LC-ωPBE-D3(BJ)/SMD//B3LYP-D4 with no outer waters predicts that the aqueous conversion of [TaO(C2H4NO2)(OH)4]²⁻ (distorted octahedral, singlet, ligand bound by 1 amine N) to [TaO2(C2H4NO2)(OH)2]²⁻ (octahedral, singlet, ligand bound by 1 amine N and 1 carboxyl O) (balanced by liquid water; ligand, in any protonation state: glycinate) (remark: not checked against measurements) has a ΔG° at 25 °C of 2.7 kJ/mol.

PBE0-D3(BJ)/SMD//B3LYP-D4 with no outer waters gives the aqueous conversion of [Mn(NO3)2(H2O)4] (pentagonal bipyramidal, sextet, ligand bound by 3 O) to [Mn(NO3)2(H2O)3] (pentagonal bipyramidal, sextet, ligand bound by 4 O) (balanced by liquid water; ligand, in any protonation state: nitrate) (remark: not checked against measurements) a ΔG° at 25 °C of -4.2 kJ/mol.

ωB97M-V/SMD//B3LYP-D4 with no outer waters gives the aqueous conversion of [Cu(H2O2)(O2)(H2O)4]⁺ (octahedral, triplet, ligand bound by 1 O and 1 OH, protonated at O and coordinated O) to [Cu(H2O2)(O2)(H2O)3]⁺ (octahedral, singlet, ligand bound by 2 O and 1 OH, protonated at O and coordinated O) (balanced by liquid water; ligand, in any protonation state: peroxide) (remark: not checked against measurements; a ligand is largely a radical, so the oxidation state is only formal) a ΔG° at 25 °C of 69.2 kJ/mol.

ωB97M-V/SMD//B3LYP-D4 with no outer waters predicts that the aqueous conversion of [TiO(C9H7NO)(H2O)4]²⁺ (distorted octahedral, singlet, ligand bound by 1 phenolic O, protonated at ring N) to [Ti(C9H7NO)(OH)2(H2O)3]²⁺ (octahedral, singlet, ligand bound by 1 phenolic O, protonated at ring N) (balanced by liquid water; ligand, in any protonation state: 8-hydroxyquinolinate) (remark: not checked against measurements) has a ΔG° at 25 °C of -11.4 kJ/mol.

LC-ωPBE-D3(BJ)/SMD//B3LYP-D4 with no outer waters gives the aqueous conversion of [Ta(C4H3O6)(OH)4]²⁻ (distorted octahedral, singlet, ligand bound by 1 alcohol O and 1 carboxyl O, protonated at alcohol O) to [TaO(C4H3O6)(OH)2]²⁻ (octahedral, singlet, ligand bound by 1 alcohol O and 2 carboxyl O, protonated at alcohol O) (balanced by liquid water; ligand, in any protonation state: L-tartrate) (remark: not checked against measurements) a ΔG° at 25 °C of -9.2 kJ/mol.

ωB97M-V/SMD//B3LYP-D4 with no outer waters gives the aqueous conversion of [Cr(C2H5O7P2)(OH)(H2O)3]⁻ (octahedral, quartet, ligand bound by 2 phosphoryl O, protonated at alcohol O and phosphoryl O) to [Cr(C2H4O7P2)(H2O)4]⁻ (octahedral, quartet, ligand bound by 2 phosphoryl O, protonated at alcohol O) (balanced by liquid water; ligand, in any protonation state: 1-hydroxyethane-1,1-diphosphonate) (remark: not checked against measurements) a ΔG° at 25 °C of 4.9 kJ/mol.

r2SCAN-D4/SMD//B3LYP-D4 with no outer waters gives the aqueous conversion of [TeO2(H3SiO4)(OH)3]²⁻ (octahedral, singlet, ligand bound by 1 O, protonated at O ×3) to [TeO(H2SiO4)(OH)4]²⁻ (octahedral, singlet, ligand bound by 1 O, protonated at O ×2) (balanced by liquid water; ligand, in any protonation state: silicate) (remark: not checked against measurements) a ΔG° at 25 °C of 6.3 kJ/mol.

ωB97M-V/SMD//B3LYP-D4 with no outer waters gives the aqueous conversion of [Cd(H3SiO4)(OH)(H2O)4] (distorted octahedral, singlet, ligand bound by 1 O, protonated at O ×3) to [Cd(H3SiO4)(OH)(H2O)3] (trigonal bipyramidal, singlet, ligand bound by 1 O, protonated at O ×3) (balanced by liquid water; ligand, in any protonation state: silicate) (remark: not checked against measurements) a ΔG° at 25 °C of -5.6 kJ/mol.